1. Sr2PN3 in Cmce, orthorhombic, CB electrons: HSE06 + SOC thermopower S with 1e+18 carriers/cm³ at 900 K -639 μV/K, thermopower S with 1e+19 carriers/cm³ at 900 K -442 μV/K, thermopower S with 1e+20 carriers/cm³ at 900 K -255 μV/K, thermopower S with 1e+21 carriers/cm³ at 900 K -101 μV/K
2. Ba2ZnBiP in P2_1/m, monoclinic, hole carriers: r²SCAN + SOC (remark: The undoped crystal's own electrons and holes change the coefficient by 10 μV/K or more up to 10¹⁸ per cm³ at 600 K and up to 10¹⁹ at 900 K, and the second set's often at heavier doping and lower temperature too. Those values hang on the gap, and on giving electrons and holes the same relaxation time. r2SCAN usually makes a gap too narrow. HSE06 gives these bands a gap of 0.64 eV) thermopower S with 1e+18 carriers/cm³ at 900 K 130 μV/K, thermopower S with 1e+19 carriers/cm³ at 900 K 217 μV/K, thermopower S with 1e+20 carriers/cm³ at 900 K 151 μV/K, thermopower S with 1e+21 carriers/cm³ at 900 K 25 μV/K
3. alpha-ZrI2, hole carriers: r²SCAN + SOC (remark: The undoped crystal's own electrons and holes change the coefficient by 10 μV/K or more up to 10¹⁸ per cm³ at 300 K, up to 10²⁰ at 600 K and up to 10²⁰ at 900 K, and the second set's often at heavier doping and lower temperature too. Those values, of which some even have their sign reversed, hang on the gap, and on giving electrons and holes the same relaxation time. r2SCAN usually makes a gap too narrow. HSE06 gives these bands a gap of 0.64 eV) thermopower S with 1e+18 carriers/cm³ at 900 K -46 μV/K, thermopower S with 1e+19 carriers/cm³ at 900 K -30 μV/K, thermopower S with 1e+20 carriers/cm³ at 900 K 103 μV/K, thermopower S with 1e+21 carriers/cm³ at 900 K 131 μV/K
4. Ba6SnNb4O18 in R-3m, holes: HSE06 + SOC thermopower S with 1e+18 carriers/cm³ at 900 K 829 μV/K, thermopower S with 1e+19 carriers/cm³ at 900 K 630 μV/K, thermopower S with 1e+20 carriers/cm³ at 900 K 432 μV/K, thermopower S with 1e+21 carriers/cm³ at 900 K 234 μV/K
5. Li2UO4 in Pnma, orthorhombic, CB electrons: r²SCAN + SOC (remark: The electrons are so heavy that they may hop rather than move in bands, which the calculation assumes) thermopower S with 1e+18 carriers/cm³ at 900 K -857 μV/K, thermopower S with 1e+19 carriers/cm³ at 900 K -668 μV/K, thermopower S with 1e+20 carriers/cm³ at 900 K -469 μV/K, thermopower S with 1e+21 carriers/cm³ at 900 K -268 μV/K
6. ordered In2Se0.5S2.5 in Pmmn, orthorhombic, CB electrons: HSE06 + SOC thermopower S with 1e+18 carriers/cm³ at 900 K -400 μV/K, thermopower S with 1e+19 carriers/cm³ at 900 K -211 μV/K, thermopower S with 1e+20 carriers/cm³ at 900 K -77 μV/K
7. Bi2MgHfO6 in R3, rhombohedral, CB electrons: HSE06 + SOC thermopower S with 1e+18 carriers/cm³ at 900 K -692 μV/K, thermopower S with 1e+19 carriers/cm³ at 900 K -494 μV/K, thermopower S with 1e+20 carriers/cm³ at 900 K -298 μV/K, thermopower S with 1e+21 carriers/cm³ at 900 K -120 μV/K
8. AgZnVO4 in I-4, holes: HSE06 + SOC (remark: The holes are so heavy that they may hop rather than move in bands, which the calculation assumes) thermopower S with 1e+18 carriers/cm³ at 900 K 885 μV/K, thermopower S with 1e+19 carriers/cm³ at 900 K 687 μV/K, thermopower S with 1e+20 carriers/cm³ at 900 K 488 μV/K, thermopower S with 1e+21 carriers/cm³ at 900 K 288 μV/K
9. Sc3TaO7 in C222_1, orthorhombic, CB electrons: r²SCAN + SOC thermopower S with 1e+18 carriers/cm³ at 900 K -786 μV/K, thermopower S with 1e+19 carriers/cm³ at 900 K -588 μV/K, thermopower S with 1e+20 carriers/cm³ at 900 K -390 μV/K, thermopower S with 1e+21 carriers/cm³ at 900 K -198 μV/K
10. Ca2Sb2O7 in Fd-3m, electrons: HSE06 + SOC thermopower S with 1e+18 carriers/cm³ at 900 K -483 μV/K, thermopower S with 1e+19 carriers/cm³ at 900 K -288 μV/K, thermopower S with 1e+20 carriers/cm³ at 900 K -118 μV/K
11. Ga3AlSb4 in P-43m, electrons: r²SCAN + SOC (remark: The undoped crystal's own electrons and holes change the coefficient by 10 μV/K or more up to 10¹⁸ per cm³ at 600 K and up to 10¹⁹ at 900 K, and the second set's often at heavier doping and lower temperature too. Those values hang on the gap, and on giving electrons and holes the same relaxation time. r2SCAN usually makes a gap too narrow. HSE06 gives these bands a gap of 0.83 eV) thermopower S with 1e+18 carriers/cm³ at 900 K -269 μV/K, thermopower S with 1e+19 carriers/cm³ at 900 K -340 μV/K, thermopower S with 1e+20 carriers/cm³ at 900 K -182 μV/K, thermopower S with 1e+21 carriers/cm³ at 900 K -93 μV/K
12. cubic SiAs2, CB electrons: r²SCAN + SOC (remark: The undoped crystal's own electrons and holes change the coefficient by 10 μV/K or more up to 10²¹ per cm³ at 300 K, up to 10²¹ at 600 K and up to 10²¹ at 900 K, and the second set's often at heavier doping and lower temperature too. Those values, of which some even have their sign reversed, hang on the overlap, and on giving electrons and holes the same relaxation time. r2SCAN can close a real gap. HSE06 gives these bands no gap) thermopower S with 1e+18 carriers/cm³ at 900 K 11 μV/K, thermopower S with 1e+19 carriers/cm³ at 900 K 11 μV/K, thermopower S with 1e+20 carriers/cm³ at 900 K 10 μV/K, thermopower S with 1e+21 carriers/cm³ at 900 K 0 μV/K